First-principles data

r2SCAN predicts that BaNiCuSi in P-6m2 has an ab-plane electron-phonon resistivity at 300 K of 14.10 μΩ-cm, a phonon resistivity ρph parallel to c at T = 300 K of 219.8 μΩ-cm, an electron-phonon coupling constant λ of 0.378 and a mean free path le of conduction electrons at 300 K of 6.891 nm. PBEsol gives WTaCN in Pm, #6 a volume per atom of 10.5 A^3/atom. PET-OMat-S+D3(BJ) (machine-learned potential) gives AlGa5P6 in P31m, #157 a ΔEf of -0.43 eV per atom. PBEsol predicts that VH4O2Br2 in C2/m (remark: not the ground state) has a density of 3.021 g/cm^3, a mean distance to the closest neighbouring atom of 1.399 Å, a lattice constant a of 8.823 Å, a unit-cell edge length b of 8.706 Å, a lattice constant c of 3.792 Å and a ∠(a, c) of the conventional cell of 111.3 deg. PBEsol predicts that ZnLa2BaSe5 in I4/mcm, #140 has a volume per atom of 26.2 A^3/atom. RPA@r²SCAN gives Pt2Rh in P-3m1, #164 a ΔEf of 0.01 eV per atom. r2SCAN predicts that tungsten digermanide (WGe2) in I4/mmm, #139 (-0.75% [100] uniaxial strain) (remark: without LO-TO splitting) has a highest phonon wavenumber at q = 0 (without LO–TO splitting) of 271 cm-1. r2SCAN predicts that SnMoS4 in I-4, #82 has a calculated minimum vertical band gap of 0.275 eV. r²SCAN+rVV10 predicts that Cd3Au2 in R-3m, #166 has a ΔEf of -0.09 eV per atom. PET-OMat-S (machine-learned potential) predicts that Cd3HgTl4Cl4 in I-42m has a maximum phonon frequency at Γ (simulation cell) of 99.47 cm-1 and an alloy formation enthalpy from the P4/nmm parent compounds HgTlCl and CdTlCl of -1.549 meV/atom. HSE06 gives InHf3N in Pm-3m, #221 a ΔEf of -0.73 eV per atom. r2SCAN gives Cd2K2OSe2 in C2/m, #12 (+3% (010) biaxial strain, out-of-plane dimension fixed) (remark: without LO-TO splitting) a highest phonon wavenumber at q = 0 (without LO–TO splitting) of 544 cm-1. r2SCAN gives ordered Ga0.2Al0.8N in R3m, #160 (at 4 GPa) a calculated minimum vertical band gap of 3.892 eV. PET-MAD-S 1.6 (machine-learned potential) gives K2GeSnBi2 in P3m1, #156 a Hill shear modulus of 13.65 GPa, a Hill Young's modulus EH of 33.88 GPa, an elastic stiffness constant C11 of 43.80 GPa, an elastic stiffness constant C12 of 14.27 GPa, an elastic stiffness constant C13 of 12.78 GPa and an elastic stiffness constant C33 of 31.77 GPa. PBEsol gives Zn5Hg3S5Se3 in P3m1, #156 ((0001) in-plane biaxial strain of -2.4%) a lowest zone-centre optic mode frequency (negative when imaginary) of 10.27 cm-1. SevenNet-l3i5 (machine-learned potential) gives CuNiSr2P2 in P-6m2, #187 a B0 of 69 GPa. LDA gives copper(II) oxide (CuO) in P4_2/mmc, #131 an average DOS within approximately ±0.2 eV of the Fermi level of 0.565 states/eV per atom and an avg. Fermi velocity vF of 2.930 10⁵ m/s. PBEsol predicts that ordered Zn0.5Cd0.5S in Pmc2_1, #26 has an orientation-averaged phonon thermal conductivity at 300 K of 12.45 W m-1 K-1 and an average κL at 300 K (isotopically pure) of 13.22 W m-1 K-1. r2SCAN predicts that W3TiTa2 in Cmmm, #65 has an electrical resistivity at 300 K of 15.8 μΩ-cm. r2SCAN predicts that AuLaSO2 in P2_1, #4 ((001) in-plane biaxial strain of -3.6%) has a lowest zone-centre optic mode frequency (negative when imaginary) of 43.26 cm-1. Measurements on GeO2 (rutile, P42/mnm) find a band gap of 4.68 eV. LDA predicts that GeO2 in P21/c has a calculated minimum vertical band gap of 3.499 eV. PBEsol predicts that SnGe3Si6 in R3m (+2.4% biaxial strain in the (0001) plane, other dimensions held) (remark: without LO-TO splitting) has a highest phonon wavenumber at q = 0 (without LO–TO splitting) of 455 cm-1. PET-OMAD-S (machine-learned potential) gives ordered Ta0.75Nb0.25As in C2, #5 (remark: without LO-TO splitting) a highest phonon wavenumber at q = 0 (without LO–TO splitting) of 289 cm-1. HSE06 gives CdAu2GeS3Se in Cm, #8 a calculated minimum vertical band gap of 1.431 eV. optB88-vdW gives SnGe3S2Se6 in Pm, #6 a ΔEf of -0.19 eV per atom. PBEsol predicts that GaIrRuMg in F-43m, #216 has a Debye temperature derived from elastic moduli of 378.1 K. LDA gives trititanium aluminide (Ti3Al) in Pm-3m, #221 (lattice fixed to that of Ti3In) an average DOS within approximately ±0.2 eV of the Fermi level of 1.028 states/eV per atom. vdW-DF3-opt1 gives Sn3S2Se2Te2 in P3m1, #156 a ΔEf of -0.27 eV per atom. r²SCAN+D3(BJ) predicts that ordered PtSe1.2Te0.8 in P3m1, #156 (+1.5% [11-20] uniaxial strain) has a lattice constant a of 3.877 Å, a lattice constant c of 25.24 Å, a density of 9.809 g/cm^3, a mean distance to the closest neighbouring atom of 2.581 Å, a d_min(Pt–first shell) of 2.544 Å and a longest Pt bond length in the first coordination shell of 2.651 Å. r2SCAN gives YInSTe in R3m a volume per atom of 30.7 A^3/atom. PBEsol predicts that ZrCu2Sr2Se5 in C2/m, #12 has a ΔEf of -1.29 eV per atom. SevenNet-l3i5 (machine-learned potential) gives TiAgCl6 in P-1 a Hill shear modulus of 4.14 GPa, a Hill Young's modulus EH of 10.40 GPa, a Poisson's ratio νH in the Hill approximation of 0.255, an aggregate compressional wave velocity VP of 2.145 km s⁻¹, a vt (polycrystal) of 1.230 km s⁻¹ and a Debye temperature derived from elastic moduli of 134.1 K.